Crystal  Space group  Theory  Calculated band-gap energy [eV]
Ir2NiAgAl4  Cmmm  HISS  0.00